When tetragonal Y₄Zr₄PbSb₃ (I4mm, #107) is calculated with vdW-DF-C09 (remark: doubtful: it includes the strain energy of another functional's geometry), the ΔE_mix vs. P4/nmm YZrPb and P4/nmm YZrSb is 1.626 meV/atom. When tetragonal Y₄Zr₄Pb₃Sb (I4mm, #107) is calculated with HSE06 (remark: doubtful), the ΔE_mix vs. P4/nmm YZrPb and P4/nmm YZrSb is -3.740 meV/atom. When orthorhombic Y₂Zr₂PbSb (Imma, #74) is calculated with r2SCAN (remark: doubtful), the ΔE_mix vs. P4/nmm YZrPb and P4/nmm YZrSb is -2.505 meV/atom.